{"formula": "CuSeO3", "sg": "P2_1/m, no. 11", "xc": "r2SCAN+rVV10", "G [GPa]": 15.0, "Young's modulus of elasticity [GPa]": 38.3, "Poisson's ratio": 0.27, "ρ_calc [g/cm³]": 4.61, "bulk modulus under hydrostatic loading [GPa]": 27.0, "universal anisotropy index A^U": 3.7}
{"formula": "Ti3RuPd4", "sg": "P4/mmm, no. 123", "xc": "DFT (r2SCAN)", "G [GPa]": 62.4, "Young's modulus of elasticity [GPa]": 169, "Poisson's ratio": 0.35, "ρ_calc [g/cm³]": 9.26, "bulk modulus under hydrostatic loading [GPa]": 189, "universal anisotropy index A^U": 0.92}
{"formula": "Nb4InC2Se", "sg": "P-6m2", "xc": "DFT (r2SCAN)", "G [GPa]": 98.3, "Young's modulus of elasticity [GPa]": 248, "Poisson's ratio": 0.26, "ρ_calc [g/cm³]": 8.00, "bulk modulus under hydrostatic loading [GPa]": 172, "universal anisotropy index A^U": 0.23}
{"formula": "Mg5Sb", "sg": "Cmmm", "xc": "DFT (r2SCAN)", "G [GPa]": 18.9, "Young's modulus of elasticity [GPa]": 49.6, "Poisson's ratio": 0.31, "ρ_calc [g/cm³]": 2.98, "bulk modulus under hydrostatic loading [GPa]": 44.2, "universal anisotropy index A^U": 0.74}
{"formula": "Zr11VO24", "sg": "P1", "xc": "r2SCAN+U", "G [GPa]": 87.4, "Young's modulus of elasticity [GPa]": 229, "Poisson's ratio": 0.31, "ρ_calc [g/cm³]": 5.67, "bulk modulus under hydrostatic loading [GPa]": 201, "universal anisotropy index A^U": 0.36}
{"formula": "BaZnPb", "sg": "P6_3/mmc, no. 194", "xc": "DFT (r2SCAN)", "G [GPa]": 25.2, "Young's modulus of elasticity [GPa]": 60.7, "Poisson's ratio": 0.20, "ρ_calc [g/cm³]": 6.87, "bulk modulus under hydrostatic loading [GPa]": 33.5, "universal anisotropy index A^U": 0.30}
{"formula": "Y5GeS5", "sg": "C2/m, no. 12", "xc": "DFT (r2SCAN)", "G [GPa]": 49.1, "Young's modulus of elasticity [GPa]": 120, "Poisson's ratio": 0.23, "ρ_calc [g/cm³]": 4.26, "bulk modulus under hydrostatic loading [GPa]": 73.3, "universal anisotropy index A^U": 0.61}
{"formula": "C15 YNi2", "xc": "DFT (r2SCAN)", "G [GPa]": 50.6, "Young's modulus of elasticity [GPa]": 134, "Poisson's ratio": 0.33, "ρ_calc [g/cm³]": 7.59, "bulk modulus under hydrostatic loading [GPa]": 129, "universal anisotropy index A^U": 0.26}
{"formula": "C16H16O3", "sg": "P-1, no. 2", "xc": "r2SCAN+rVV10", "G [GPa]": 5.2, "Young's modulus of elasticity [GPa]": 13.6, "Poisson's ratio": 0.30, "ρ_calc [g/cm³]": 1.35, "bulk modulus under hydrostatic loading [GPa]": 10.4, "universal anisotropy index A^U": 2.5}
{"formula": "NbIr3", "sg": "P63/mmc", "xc": "DFT (r2SCAN)", "G [GPa]": 200, "Young's modulus of elasticity [GPa]": 502, "Poisson's ratio": 0.25, "ρ_calc [g/cm³]": 18.8, "bulk modulus under hydrostatic loading [GPa]": 338, "universal anisotropy index A^U": 0.09, "expt.": "NbIr3 (L12, Pm-3m): density = 18.8 g/cm³"}
{"formula": "La7Ni3", "sg": "P6_3mc, no. 186", "xc": "DFT (r2SCAN)", "G [GPa]": 5.9, "Young's modulus of elasticity [GPa]": 16.8, "Poisson's ratio": 0.43, "ρ_calc [g/cm³]": 6.71, "bulk modulus under hydrostatic loading [GPa]": 41.5, "universal anisotropy index A^U": 4.8}
{"formula": "Ba3SrN2F2", "sg": "Cm", "xc": "DFT (r2SCAN)", "G [GPa]": 23.6, "Young's modulus of elasticity [GPa]": 61.5, "Poisson's ratio": 0.30, "ρ_calc [g/cm³]": 5.37, "bulk modulus under hydrostatic loading [GPa]": 51.7, "universal anisotropy index A^U": 0.45}
{"formula": "SrMg2AgAu4", "sg": "R-3m, no. 166", "xc": "DFT (r2SCAN)", "G [GPa]": 18.0, "Young's modulus of elasticity [GPa]": 49.4, "Poisson's ratio": 0.37, "ρ_calc [g/cm³]": 10, "bulk modulus under hydrostatic loading [GPa]": 61.2, "universal anisotropy index A^U": 3.3}
{"formula": "Y2CrAlC", "sg": "P4/mmm", "xc": "DFT (r2SCAN)", "G [GPa]": 67.8, "Young's modulus of elasticity [GPa]": 164, "Poisson's ratio": 0.21, "ρ_calc [g/cm³]": 4.58, "bulk modulus under hydrostatic loading [GPa]": 92.8, "universal anisotropy index A^U": 0.44}
{"formula": "Ca2Au7Al3", "sg": "P2/m, no. 10", "xc": "DFT (r2SCAN)", "G [GPa]": 35.7, "Young's modulus of elasticity [GPa]": 95.9, "Poisson's ratio": 0.34, "ρ_calc [g/cm³]": 10.9, "bulk modulus under hydrostatic loading [GPa]": 100, "universal anisotropy index A^U": 0.27}
{"formula": "La2GeS5", "sg": "P21/c", "xc": "r2SCAN+rVV10", "G [GPa]": 24.1, "Young's modulus of elasticity [GPa]": 63.8, "Poisson's ratio": 0.32, "ρ_calc [g/cm³]": 4.14, "bulk modulus under hydrostatic loading [GPa]": 60.2, "universal anisotropy index A^U": 0.42, "expt.": "density = 4.45 g/cm³ (monoclinic)"}
{"formula": "MnCo2Zn2", "sg": "R-3m, no. 166", "xc": "DFT (r2SCAN)", "G [GPa]": 62.6, "Young's modulus of elasticity [GPa]": 163, "Poisson's ratio": 0.30, "ρ_calc [g/cm³]": 8.24, "bulk modulus under hydrostatic loading [GPa]": 136, "universal anisotropy index A^U": 4.9}
{"formula": "lautite (CuAsS)", "sg": "Pnma, no. 62", "xc": "DFT (r2SCAN)", "G [GPa]": 34.6, "Young's modulus of elasticity [GPa]": 90.1, "Poisson's ratio": 0.30, "ρ_calc [g/cm³]": 4.90, "bulk modulus under hydrostatic loading [GPa]": 76.2, "universal anisotropy index A^U": 0.84, "expt.": "CuAsS (lautite, Pna21): density = 4.9 g/cm³"}
{"formula": "Sc4CoNi2Ir", "sg": "R-3m", "xc": "DFT (r2SCAN)", "G [GPa]": 64.6, "Young's modulus of elasticity [GPa]": 164, "Poisson's ratio": 0.27, "ρ_calc [g/cm³]": 7.10, "bulk modulus under hydrostatic loading [GPa]": 121, "universal anisotropy index A^U": 0.01}
{"formula": "Ni3Au2Sn2", "sg": "R-3m", "xc": "DFT (r2SCAN)", "G [GPa]": 36.3, "Young's modulus of elasticity [GPa]": 100, "Poisson's ratio": 0.38, "ρ_calc [g/cm³]": 12.2, "bulk modulus under hydrostatic loading [GPa]": 142, "universal anisotropy index A^U": 0.55}
{"formula": "La3Cu3Bi4", "sg": "I-43d", "xc": "r2SCAN+rVV10", "G [GPa]": 47.3, "Young's modulus of elasticity [GPa]": 116, "Poisson's ratio": 0.23, "ρ_calc [g/cm³]": 9.52, "bulk modulus under hydrostatic loading [GPa]": 70.5, "universal anisotropy index A^U": 0.00}
{"formula": "GaTi2V2S8", "sg": "Imm2, no. 44", "xc": "DFT (r2SCAN)", "G [GPa]": 41.1, "Young's modulus of elasticity [GPa]": 103, "Poisson's ratio": 0.26, "ρ_calc [g/cm³]": 3.56, "bulk modulus under hydrostatic loading [GPa]": 70.6, "universal anisotropy index A^U": 0.15}
{"formula": "BaMg2Rh", "sg": "Cmcm, no. 63", "xc": "DFT (r2SCAN)", "G [GPa]": 19.5, "Young's modulus of elasticity [GPa]": 49.3, "Poisson's ratio": 0.27, "ρ_calc [g/cm³]": 4.55, "bulk modulus under hydrostatic loading [GPa]": 34.2, "universal anisotropy index A^U": 0.44}
{"formula": "Li2MgTl", "sg": "Fm-3m, no. 225", "xc": "DFT (r2SCAN)", "G [GPa]": 20.4, "Young's modulus of elasticity [GPa]": 50.0, "Poisson's ratio": 0.23, "ρ_calc [g/cm³]": 5.35, "bulk modulus under hydrostatic loading [GPa]": 30.4, "universal anisotropy index A^U": 4.9}